{"compound": "tetragonal FePtNi2", "space_group": "I-4m2, No. 119", "system": "(100) slab, film thickness 5.4 Å", "method": "PBEsol", "surface energy [J/m2]": 2.61}
{"compound": "Mg2AuSn", "space_group": "P4/mmm", "system": "(110) surface, 13.8 Å film", "method": "HSE06", "remark": "doubtful: it includes the strain energy of another functional's geometry", "surface energy [J/m2]": 0.64}